crystal, symmetry, system, method, remark, result
CoSi2, Fm-3m, "Ti migration by the vacancy mechanism, on Co's site, paired with a vacancy of Co", r2SCAN, -, Bader charge of Ti (at the transition state) 1.26 e; magnetic moment of Ti (at the transition state) 0.0 μB; relaxation volume (at the transition state) 11.8 Å³; shortest Ti-Si distance (at the transition state) 2.45 Å; shortest Ti-Co distance (at the transition state) 2.56 Å
"amorphous mixed oxide of indium, gallium and zinc in the atomic proportions 2:3:1", -, "Ga atom (bonded to 6 O; to 5 O without the defect; 3.72 Å from the defect) at an O vacancy holding one H (charge +1; as H on metal; the missing O was bonded to 1 In and 2 Ga; nearest metals Ga at 1.7 Å, In at 2.0 Å, Ga at 2.8 Å, Ga at 2.9 Å and Ga at 3.3 Å)", r2SCAN, such values missed their lab check; a learned potential made the glass, quadrupole coupling C_Q of ⁷¹Ga -15.4 MHz; field-gradient asymmetry η 0.07
RuCp2 adsorbed on bare MgO(100), -, "molecular adsorbate, areal density 0.71 nm⁻²", r²SCAN+rVV10, -, shortest nonbonded distance from adsorbate H to surface Mg 2.98 Å
Si substituting for Sc at the Σ11 (113)[1-10] symmetric tilt grain boundary in L12 Al3Sc, -, GB solute coverage = 1.81 atoms nm⁻², LAK + Landauer transport, the same calculation in r2SCAN missed its lab check on pure metals' clean boundaries; the solute changed the boundary's structure; may not be converged, specific resistance added to the clean boundary's -0.25 fΩ m²; specific resistance 1.53 fΩ m²; mean electron reflection probability 46.6 %; Landauer conductance per area 0.3050 ×10¹⁵ S/m²
gaseous VBr, -, name: vanadium monobromide, binary-encounter-Bethe (BEB) theory on Hartree-Fock orbitals with an ωB97M-V threshold, not checked against measurements; its ionization threshold is unsure; Hartree-Fock's electronic state may differ from DFT's, peak total electron-impact ionization cross section 8.48 Å²; electron energy at the peak of the ionization cross section 56 eV
carbon dangling bond back-bonded to three silicon atoms near the interface of SiO₂ on the polar basal faces of 4H-SiC (model #2), -, "in the 4H-SiC, 0.9 Å away from interface 2 with SiO₂, C face (0001̄)", TASK, one site in one model; one charge is only metastable; the same calculation in HSE06 failed its lab check, transition level above valence band of 4H-SiC (+1/0) -0.40 eV
bixbyite Sc₂O₃, -, hydrogen interstitial (Hᵢ), DD-RSH-CAM, a lower state may be missing; the host's gap may be too wide; this method missed its lab check, transition level above valence band (+1/-1) 4.71 eV; transition level below conduction band (+1/-1) 2.57 eV
atomic Br adsorbed on Mo(111), -, -, optB88-vdW//rev-vdW-DF2, the same calculation in rev-vdW-DF2 missed its lab check, adsorption energy (negative if bound) -4.06 eV; formation energy (against HBr(g) and H2(g)) -2.44 eV
N occupying the oxygen site in amorphous 2:1:3 In-Ga-Zn oxide, -, "on a threefold-coordinated O site with Zn (1.88, 1.92 Å) and In (2.04 Å) neighbors in the pristine host", HISS, "a learned potential made the glass; not checked against measurements, and a related check on crystals missed; a single hole may be bound too weakly; one site in one model", transition level below conduction band (0/-1) 0.38 eV; transition level above valence band (0/-1) 2.82 eV
polar Pca2_1 Hf₀.₅Zr₀.₅O₂(111) slab between the (0001) faces of two ruthenium electrodes shorted together, -, "6 cation planes thick, ordered alloy, hcp Ru strained to fit the film, abrupt single-domain model, polarization counted from cubic fluorite, with Nb in place of all the outermost cations and 1/2 O added for each outermost cation at its top interface, polarized toward the top interface", LDA on r²SCAN+rVV10 geometries, the same calculation in HSE06 missed its lab check; the film became distorted at an interface, electron barrier (interface that the polarization points away from) 1.60 eV; electron barrier (interface that the polarization points toward) 1.48 eV; hole barrier (interface that the polarization points away from) 2.44 eV; hole barrier (interface that the polarization points toward) 2.55 eV
cuprite Cu₂O, -, tantalum substitutional on copper (TaCu), r2SCAN, -, Bader charge of the Ta atom (defect charge +3) 2.01 e; Bader charge of the Ta atom (defect charge 0) 1.61 e; Bader charge of the Ta atom (defect charge -1) 1.69 e; Bader charge of the Ta atom (defect charge -2) 1.80 e
ordered Hf₀.₅Zr₀.₅O₂, No. 4, "boron interstitial (Bᵢ), ordered structure, atoms exchanged with the bulk elements", HSE06, a lower state may be missing; not checked against measurements, formation energy with Fermi level in mid gap 0.17 eV; most stable charge with Fermi level in mid gap 3 e; formation energy with Fermi level at valence band top (charge +3) -8.45 eV; formation energy with Fermi level at valence band top (charge -1) 8.37 eV
Ruddlesden-Popper Sr3Hf2O7, -, "(001) film at 0% biaxial strain, space group Cmc21, the ideal Ruddlesden-Popper cell's axes a ≤ b, single domain at 0 K and fixed strain", r²SCAN+rVV10 with PBEsol's Born charges and ε∞, not checked against measurements, mean static permittivity 23.8; static permittivity normal to the film 16.7; static permittivity along a 27.3; static permittivity along b 27.3; static permittivity along c 16.7
amorphous InGaZnO₄ with a low mass density of 5.24 g cm⁻³, -, "In atom (bonded to 5 O; to 6 O without the defect; 3.16 Å from the defect) at interstitial H (charge +1; as a hydroxyl; nearest metals Ga at 2.4 Å, Zn at 2.5 Å, In at 2.9 Å, Zn at 2.9 Å and Zn at 3.0 Å)", r2SCAN, "not checked against measurements; a learned potential made the glass; includes a lasting rearrangement of the glass; without the cell's charged background, about 0.2 eV higher per unit of positive charge; with the core hole its sign may differ", initial-state In 1s binding-energy shift (relative to its element's mean in the defect-free film) 0.12 eV; initial-state In 1s binding-energy shift (relative to the same atom without the defect) -0.02 eV
dissociation of C₃H₅O₃⁻ into H⁺ and C₃H₄O₃²⁻ in water, -, "ligand, in any protonation state: L-lactate", ωB97M-V/SMD//B3LYP-D4 with 12 explicit outer waters, the method's mean absolute error on like measurements is 1.1 log units, pKa at 25 °C 16.4; standard Gibbs energy of reaction at 25 °C 93.4 kJ/mol
gaseous ZnMe(OCH2CF3), -, "name: methyl(2,2,2-trifluoroethoxo)zinc", ωB97X-D3(BJ), -, Zn-C distance (center to ligand) 1.923 Å; Zn-O distance 1.801 Å; C-Zn-O angle 174 degrees
surface-bound MoH on (101̄1)-oriented hexagonal MoSi₂ with silicon termination, -, -, r²SCAN+rVV10//rev-vdW-DF2, the same calculation in rev-vdW-DF2 missed its lab check, formation energy (against Mo(s) and H2(g)) 0.70 eV
gaseous Ti(OMe), -, name: methoxotitanium, binary-encounter-Bethe (BEB) theory on Hartree-Fock orbitals with an ωB97M-V threshold, not checked against measurements; Hartree-Fock's electronic state may differ from DFT's; a ground state's spin is unsure, "electron-impact ionization rate coefficient (Maxwellian electrons, kT = 2 eV) 1.7e-15 m³/s; electron-impact ionization rate coefficient (Maxwellian electrons, kT = 3 eV) 6.6e-15 m³/s; electron-impact ionization rate coefficient (Maxwellian electrons, kT = 5 eV) 2.4e-14 m³/s; electron-impact ionization rate coefficient (Maxwellian electrons, kT = 10 eV) 8.4e-14 m³/s"
amorphous HfO₂ with 6.7 OH/nm², -, "butanal adsorbed, cell footprint 1.19 nm², gas pressure set to 10 Pa", transition-state theory on HSE06-D3(BJ)//r²SCAN+rVV10, not checked against measurements; one patch of a glass that a learned potential made, "log10 of the equilibrium fractional coverage by the intact molecule, ignoring reactions (250 °C) -2.6"
the gas-phase reaction GaF2(OH) → GaF(OH) + F, -, -, a collision-limit estimate on ωB97M-V//PBE0-D3(BJ), not checked against measurements, log10 of an upper bound on the high-pressure rate constant in s⁻¹ (200 °C) -38.6; log10 of an upper bound on the high-pressure rate constant in s⁻¹ (300 °C) -28.9; log10 of an upper bound on the high-pressure rate constant in s⁻¹ (400 °C) -22.1
"amorphous mixed oxide of indium, gallium and zinc in the atomic proportions 5:1:3", -, "O atom (bonded to 3 In; 2.94 Å from the defect) at an O vacancy holding one H (charge -1; as H on metal; the missing O was bonded to 2 In, 1 Ga and 1 Zn; nearest metals In at 1.8 Å, In at 1.9 Å, In at 2.7 Å, In at 3.3 Å and Ga at 3.6 Å)", HSE06 on r²SCAN geometries, "such values missed their lab check; a learned potential made the glass; it may ionize in a larger cell; metals trap two of the electrons, and in HSE06 such forms are almost never as stable as charge +1", quadrupole coupling C_Q of ¹⁷O 5.80 MHz
hydroxylated α-quartz SiO₂(0001) with 9.7 geminal silanols per nm², -, "etch step (*O)2SiF(OH) + HF(g) + HF(g) → (*O)SiF2(OH) + *OH + HF(g) (HF breaking the Si-O back bond, with a second HF as the proton's relay), 1.44 nm² surface cell", ωB97M-V//r²SCAN+rVV10 with a CCSD(T) cluster correction, not checked against measurements; a better way to the gas may need less, desorption energy of the gaseous product 0.45 eV
the reaction CH4* → CH3* + H* on Al/Co-terminated CoAl(110), -, -, r²SCAN+rVV10//rev-vdW-DF2, not checked against measurements; the slab's lower magnetic state isn't used, reaction energy (each species adsorbed separately) -0.70 eV
"amorphous mixed oxide of indium, gallium and zinc in the atomic proportions 4:2:3", -, "O atom (bonded to 2 In, 1 Ga and 1 Zn at 1.99 to 2.15 Å), quenched sample no. 4, free of defects", HSE06 on r²SCAN geometries, such values missed their lab check; a learned potential made the glass, quadrupole coupling C_Q of ¹⁷O -1.70 MHz
gas-phase reaction SiH3OCH(CH3)2 → SiH2OCH(CH3)2 + H, -, -, a collision-limit estimate on ωB97M-V//PBE0-D3(BJ) with Lindemann falloff, not checked against measurements, "log10 of an upper bound on the rate constant in s⁻¹ (300 °C, in 100 Pa of N2) -18.5"
"amorphous mixed oxide of indium, gallium and zinc in the atomic proportions 1:1:2", -, "O atom (of a hydroxyl; neighbours Zn at 1.97 Å (which has 4 O), In at 2.13 Å (6 O); H at 0.986 Å; 0.99 Å from the defect) at interstitial H (charge +1; as a hydroxyl; nearest metals Zn at 2.6 Å, In at 2.6 Å, In at 2.8 Å, Zn at 2.8 Å and Ga at 3.0 Å)", LAK ΔSCF on r²SCAN geometries, "a learned potential made the glass; without the cell's charged background, about 0.2 eV higher per unit of positive charge", core-level O 1s binding-energy shift (relative to its element's mean in the defect-free film) 1.17 eV
gaseous Ti(NH2)2(NMe2)⁻, -, "singlet, anion of: diamido(dimethylamido)titanium", r²SCAN-D4//ωB97X-D3(BJ), a ground state's spin is unsure; the ion is at best metastable, electronic energy of the triplet relative to the singlet 0.06 eV
amorphous In-Ga-Zn oxide (In:Ga:Zn = 3:1:2), -, "O atom (bonded to 2 In, 1 Ga and 1 Zn; 3.55 Å from the defect) at interstitial H (charge -1; as a hydroxyl; nearest metals Zn at 2.3 Å, Zn at 2.5 Å, In at 2.8 Å, In at 2.8 Å and Zn at 2.9 Å)", LAK on r²SCAN geometries, "such values missed their lab check; a learned potential made the glass; it may ionize in a larger cell; metals trap two of the electrons, and in HSE06 such forms are almost never as stable as charge +1", quadrupole coupling C_Q of ¹⁷O 2.25 MHz
GeH(SiH₃)⁺ (rearranged) + H + 2e⁻ channel in the electron ionization of gas-phase GeH₂(SiH₃), -, -, ωB97M-V//ωB97X-D3(BJ), not checked against measurements, thermochemical threshold energy at 0 K 10.41 eV
amorphous In-Zn oxide (In:Zn = 1:3), -, "O atom (bonded to 2 In and 2 Zn at 1.92 to 2.17 Å), defect-free, quenched sample 2", LAK on r²SCAN geometries, such values missed their lab check; a learned potential made the glass, quadrupole coupling C_Q of ¹⁷O -1.95 MHz
Ga-Zn-O in the amorphous phase (Ga:Zn at. ratio 1:5), -, "Zn atom (bonded to 4 O; 3.96 Å from the defect) at interstitial H (charge +1; as a hydroxyl; nearest metals Zn at 2.4 Å, Zn at 2.5 Å, Zn at 2.5 Å, Zn at 2.6 Å and Zn at 2.6 Å)", LAK on r²SCAN geometries, such values missed their lab check; a learned potential made the glass, quadrupole coupling C_Q of ⁶⁷Zn 24.4 MHz
dissociation of adsorbed CH₃CHCHCH into adsorbed CH₃CCHCH and an adsorbed H atom on Si-terminated PtSi(011) (axes b < a < c), -, -, r²SCAN+rVV10//rev-vdW-DF2, not checked against measurements, reaction energy (each species adsorbed separately) 0.04 eV